Computed values

LiAg3Al4O8 (C2) by HSEsol => calculated smallest direct gap 2.939 eV
ordered Hf₀.₅Zr₀.₅Mn₂ (P6₃mc), ferromagnetic by DFT-PBE (remark: doubtful) => magnetic moment 0.44 Bohr magnetons per atom
Pb4S2SeTe (Pm) by optB86b-vdW => ΔHf -0.54 eV atom⁻¹
Hf3P2Se2S (Amm2), at 6 GPa by DFT-PBE => length of lattice vector a 3.430 angstrom, cell length b 12.40 angstrom, lattice constant c 7.222 angstrom, density ρ 8.510 g/cm^3, average nearest-neighbor distance 2.557 angstrom, min. Se–1NN distance 2.559 angstrom